* InGaZnO4 in the amorphous state, O atom (bonded to 2 Ga and 1 Zn; 3.93 Å from the defect) at an O vacancy holding one H (charge +1; as H on metal; the missing O was bonded to 1 Ga and 3 Zn; nearest metals Zn at 1.8 Å, Zn at 1.9 Å, Zn at 2.6 Å, Ga at 3.0 Å and In at 3.4 Å): r²SCAN (remark: not checked against measurements; a learned potential made the glass; without the cell's charged background, about 0.2 eV higher per unit of positive charge; with the core hole its sign may differ) initial-state O 1s core-level binding energy shift relative to the O average in the defect-free film 0.26 eV, O 1s binding energy shift without final-state effects, relative to the same atom in the absence of the defect 0.16 eV